- 6-layer WS₂ stacked AbA BcB AbA CaC AbA BcB from bottom to top, sites lettered from the bottom, anions in capitals: LDA (remark: not checked against measurements; the LDA lacks long-range dispersion) interlayer binding energy (per interface) 12.09 meV/Å²
- a 5-layer stack of MoSe2 in AbA BcB CaC AbA BcB stacking, sites lettered from the bottom, anions in capitals: rev-vdW-DF2 (remark: not checked against measurements; sensitive to the choice of valence shells) interlayer binding energy (per interface) 22.61 meV/Å²